crystal & symmetry & system & functional & remark & minimum B-Ni distance [Å] & minimum B-Al distance [Å] & distance between the B atom and the closest Ni site of the perfect lattice [Å] & jump length of B [Å] \\
\hline
Ni3Al & #221 & interstitial B diffusion, B surrounded by 4 Ni and 2 Al at the rate-determining saddle point for three-dimensional diffusion & r2SCAN & run without spin, though r2SCAN would give the crystal moments & 1.76 & 2.22 & 1.26 & 2.49 \\